{"formula": "reaction Ru(C6H6)(chd)* + O* → Ru(chd)* + cyclo[CH(O)CHCHCHCHCH]* on Ru(10-11)", "case": "chd: 1,3-cyclohexadiene", "xc": "harmonic transition-state theory on rev-vdW-DF2", "remark": "this method missed its lab check on barriers; an adsorbate's ring lies on the surface, and has nearly left its metal; only an estimate, as no saddle converged", "log10 of the reverse rate constant in s⁻¹ at 300 °C, per site at unit coverages": -13.9}
{"formula": "CH₃CH₂I* → CH₃CHI* + H* on Ir(111) at a MeCp precoverage of 1.9 nm⁻²", "case": "lateral cell area: 1.61 nm²", "xc": "RPBE//rev-vdW-DF2", "remark": "the barrier may be too high, as the path starts above the reactants' lowest state; the clean surface's cell may differ in width", "transition-state energy relative to that on the clean surface, both referenced to the gas phase [eV]": 0.81}
{"formula": "a-In-Zn-O (cation ratio In:Zn = 1:3)", "case": "In atom (bonded to 6 O; 3.99 Å from the defect) at an O vacancy holding two H (charge 0; as two H on metals; the missing O was bonded to 3 In and 1 Zn; nearest metals In at 1.7 Å, Zn at 2.3 Å, In at 2.4 Å, In at 2.7 Å and In at 3.6 Å)", "xc": "r²SCAN", "remark": "such values missed their lab check, which had only other elements; a learned potential made the glass", "C_Q(¹¹⁵In) [MHz]": -170, "quadrupolar asymmetry": 0.57}
{"formula": "hydroxylated (101) face of α-cristobalite SiO₂ with 4.9 OH nm⁻² present as single silanols", "case": "band of the bend of CH bonded to two C and Ru (mixed with the Si-O stretch of OH bonded to Ru and Si; the 5th highest in wavenumber of 5 such; 6 modes per cell) at the reacting site after the step O-H* + RuCp2 → O-Ru(C5H5)* + CpH, A_cell = 1.6 nm²", "xc": "PBEsol", "remark": "not checked against measurements; the product may have lower forms", "IR intensity per cell from the dynamic dipole normal to the surface [km/mol]": 29}
{"formula": "C2 adsorbed on Mo(321) precovered with 18.9 O per nm²", "case": "1.11 nm² cell", "xc": "RPBE//rev-vdW-DF2", "remark": "the same calculation in rev-vdW-DF2 missed its lab check on clean surfaces; the surface itself rearranges; the layer rearranges into a higher form than its reference, and a lower one may exist; an adsorbed state may be short-lived; the layer has a lower arrangement that the search missed; may include a further rebuilding of the surface", "formation energy referenced to gas-phase CH₄ and H₂ [eV]": 6.11, "ΔE_ads relative to the clean surface (positive = weaker adsorption) [eV]": 3.79}
{"formula": "hydroxyl-terminated α-Al₂O₃(0001) at a bridging OH coverage of 15.3 nm⁻²", "case": "C atom (in C8H11O2Si; bonded to H and 2 C; one of 5 alike) of the adsorbed product of the step O-H* + SiPh(OMe)3 → O-SiPh(OMe)2* + MeOH, 0.73 nm⁻² coverage", "xc": "PBEsol ΔSCF on r2SCAN+rVV10 geometries", "remark": "not checked against measurements; the product may have lower forms", "core-level C 1s binding-energy shift (relative to C bonded to H and 2 C in gaseous SiPh(OMe)3, a mean over 2 such atoms) [eV]": -0.78}
{"formula": "4H-SiC", "sg": "P63mc", "case": "C on Si's site next to P on Si's site, 4H polytype, charge 0, spin 1/2, on the quasi-cubic site of Si and the quasi-cubic site of Si, about C1 symmetry, nucleus: C with 1 C at 1.56 Å and 3 Si at 1.89 to 1.95 Å, 1.56 Å from the atom with the most spin", "xc": "r2SCAN on HSE06 geometries", "remark": "this charge is never the stable one; in a test radical the isotropic part was over 25% off the all-electron value", "¹³C Fermi contact term a [MHz]": -20.3, "b(¹³C) (where A∥ = a + 2b) [MHz]": 0.93}
{"formula": "AlN (0001̄) surface, H-covered", "case": "reaction GeH4(g) + H* → GeH3* + H2(g) (exchange with a surface group; the molecule's Ge atom gives one of its own H atoms to the leaving group, and takes the surface's) at a surface N atom, 3/4 of top-layer atoms capped by H, 1.00 nm² supercell", "xc": "transition-state theory on r2SCAN+rVV10", "remark": "not checked against measurements; a lower path may exist", "log10(r/s⁻¹) per free site from the gas at 1 Torr and 1100 °C": -2.1, "log10(r/s⁻¹) per free site from the gas at 1 Torr and 1350 °C": -0.6, "log10(r/s⁻¹) per free site from the gas at 1 Torr and 1600 °C": 0.5, "log10(k/s⁻¹) for barrier crossing from an intermediate at 1100 °C": 3.1, "log10(k/s⁻¹) for barrier crossing from an intermediate at 1350 °C": 4.8, "log10(k/s⁻¹) for barrier crossing from an intermediate at 1600 °C": 6.0}
{"formula": "subsurface interstitial H under the W(100) surface", "case": "1.2 H atoms/nm², most stable site 2.15 to 4.3 Å deep", "xc": "BEEF-vdW on rescaled rev-vdW-DF2 geometries", "remark": "the same calculation in rev-vdW-DF2 missed its lab check on pure metals", "energy relative to the H adatom [eV]": 1.80}
{"formula": "bare InP(110)", "case": "surface In atom (bonded to 3 P, and to O of the adsorbate; 2.5 Å below the adsorbate-free surface's top heavy atom) beside intact adsorbed O2, coverage 0.68 per nm²", "xc": "PBEsol ΔSCF on r2SCAN+rVV10 geometries", "remark": "its lab check passed, but had no case like this; a bond of the surface opens", "binding energy offset of the indium 3d5/2 photoemission peak from the substrate's own peak [eV]": 0.13}
{"formula": "short-circuited W(110)/ZrO₂(001)/W(110) capacitor with a polar Pca2_1 film", "case": "8 cation planes thick, bcc W strained to fit the film, abrupt single-domain model, polarization counted from cubic fluorite, with 1/2 O removed and 1/2 F added for each outermost cation at its top interface, polarized away from the top interface", "xc": "LDA on r2SCAN+rVV10 geometries", "remark": "not checked against measurements", "through-thickness electric field in the film (positive along P, negative against it) [MV/cm]": 2.7}
{"formula": "monoclinic HfO₂", "sg": "No. 14", "case": "nearest-neighbor Sc_Hf–Cuᵢ pair, charge -1, spin 1/2, about C1 symmetry, nucleus: Cu with 3 O at 1.94 to 2.27 Å, 1 Sc at 2.58 Å and 3 Hf at 2.58 to 2.75 Å, part of the defect and with the most spin", "xc": "DD-PBE0 on HSE06 geometries", "remark": "transition-metal guests' couplings missed their lab check; this charge is never the stable one", "copper-63 isotropic hyperfine parameter [MHz]": 1939, "axial hyperfine parameter b of copper-63 (A∥ = a_iso + 2b) [MHz]": 45.1}